compound; method; shortest interfacial C–Mo bond, adsorbate C to surface Mo [Å]; largest C-C bond length inside the adsorbate [Å]
CCCCC_ads on molybdenum (110); rev-vdW-DF2; 2.04; 1.45